Q: What does r²SCAN+rVV10 give for a manganese-on-vanadium substitution (Mn(V)) in Ni3Se4V (P-43m, no. 215) (1 in every 4 substituted) (remark: doubtful: the cells may be in different spin or electronic states, so their differences needn't come from the stated change)?
A: The ΔE_sub is 0.6 eV.

Task: estimate the PET-OMat-S (machine-learned potential) result for V substituting for Ti (next to 4 Co, 4 Ru and 6 Ti) in Ti3RuCoCu (P4mm) (1 in 12).
Answer: ΔE_sub 0.8 eV

Task: estimate the PET-OMAD-S (machine-learned potential) result for Sn substituting for Sb (next to 4 Ga) in Ga3AlSb4 (C2221) (1 in 16).
Answer: ΔE_sub 0.6 eV

Task: estimate the PET-OMat-S (machine-learned potential) result for a gold-on-indium substitution (Au(In)) in chalcopyrite silver indium sulfide (I-42d, no. 122) (1 in every 8 substituted).
Answer: ΔE_sub 2.6 eV

Q: What does HSE06 give for B substituting for Li in ferroelectric LiNbO3 (R3c) (1 in 8) (remark: doubtful: it includes the strain energy of another functional's geometry)?
A: The ΔE_sub is 3.8 eV.

Q: What does WC give for an oxygen-on-fluorine substitution (O(F)) (site 1 of 3) in F5MnSr (C2/c, no. 15) (1 in every 20 substituted) (remark: not the ground state; doubtful: it includes the strain energy of another functional's geometry)?
A: The ΔE_sub is 1.6 eV.

Q: What does optB88-vdW give for a cesium-on-rubidium substitution (Cs(Rb)) in RbI3 (rubidium triiodide) (Pnma, no. 62) (1 in every 8 substituted) (remark: doubtful: it includes the strain energy of another functional's geometry)?
A: The ΔE_sub is -0.2 eV.

Task: estimate the HSE06 result for an antimony-on-selenium substitution (Sb(Se)) in SeSn3Te2 (P-3m1, no. 164) (1 in every 4 substituted) (remark: doubtful: it includes the strain energy of another functional's geometry).
Answer: ΔE_sub 1.0 eV

Task: estimate the GGA-PBEsol result for an aluminum-on-beryllium substitution (Al(Be)) in SrBeF4 (strontium fluoroberyllate) (P2_1/c, no. 14) (1 in every 8 substituted).
Answer: ΔE_sub 2.7 eV

Q: What does r²SCAN+rVV10 give for Si substituting for Al in In5AlN5As (P3m1) (1 in 4) (remark: doubtful)?
A: The ΔE_sub is 1.2 eV.

Task: estimate the r²SCAN result for a tin-on-indium substitution (Sn(In)) (site 1 of 3) in In8PdY2 (P4/mmm, no. 123) (1 in every 24 substituted).
Answer: ΔE_sub 0.1 eV

Q: What does r²SCAN give for a bismuth-on-tin substitution (Bi(Sn)) in Mg2ScSn (P4/mmm, no. 123) (1 in every 8 substituted)?
A: The ΔE_sub is 0.4 eV.

Q: What does GGA-PBEsol give for a zinc-on-gallium substitution (Zn(Ga)) in AlGaSc (P-6m2, no. 187) (1 in every 12 substituted)?
A: The ΔE_sub is 0.2 eV.

Q: What does HSE06 give for Si substituting for Sb in Mg2RhNiSb2 (C2/c) (1 in 8)?
A: The ΔE_sub is 0.3 eV.

Q: What does r²SCAN give for a zinc-on-gold substitution (Zn(Au)) in Ag6AuPd (P-6m2, no. 187) (1 in every 6 substituted)?
A: The ΔE_sub is 0.1 eV.

Q: What does PET-OMAD-S (machine-learned potential) give for a copper-on-tantalum substitution (Cu(Ta)) in anti-CdI2-type tantalum hemicarbide (1 in every 18 substituted)?
A: The ΔE_sub is 3.1 eV.

Q: What does HSE06 give for Zn substituting for Hg (site 1 of 2) in MgHgSe2 (P1) (1 in 8) (remark: doubtful: it includes the strain energy of another functional's geometry)?
A: The ΔE_sub is -1.1 eV.

Q: What does LDA give for a carbon-on-oxygen substitution (C(O)) (site 4 of 5) in indium vanadate-I (1 in every 16 substituted) (remark: doubtful: it includes the strain energy of another functional's geometry)?
A: The ΔE_sub is 8.1 eV.

Task: estimate the r²SCAN result for an aluminum-on-scandium substitution (Al(Sc)) (site 1 of 2) in N3Sc2Y (Pmmn, no. 59) (1 in every 8 substituted).
Answer: ΔE_sub 2.7 eV

Q: What does r²SCAN+D3(BJ) give for Sb substituting for Ti in Ba3HfTi2O9 (P-3m1) (1 in 6)?
A: The ΔE_sub is 6.2 eV.

Q: What does optB86b-vdW give for a lead-on-aluminum substitution (Pb(Al)) (site 1 of 3) in Al9Mg5 (R-3m, no. 166) (1 in every 36 substituted) (remark: doubtful: it includes the strain energy of another functional's geometry)?
A: The ΔE_sub is 0.7 eV.

Task: estimate the GGA-PBEsol result for an iodine-on-tellurium substitution (I(Te)) (site 2 of 4) in a sheet of MoTaTe4 (1 in every 24 substituted).
Answer: ΔE_sub -0.2 eV

Task: estimate the LDA result for a cadmium-on-magnesium substitution (Cd(Mg)) in antifluorite dimagnesium carbide (1 in every 32 substituted) (remark: doubtful: it includes the strain energy of another functional's geometry).
Answer: ΔE_sub 1.2 eV

Task: estimate the MACE-MPA-0 (machine-learned potential) result for an iron-on-rhodium substitution (Fe(Rh)) in Pt3Rh (I4/mmm, no. 139) (1 in every 8 substituted).
Answer: ΔE_sub -0.9 eV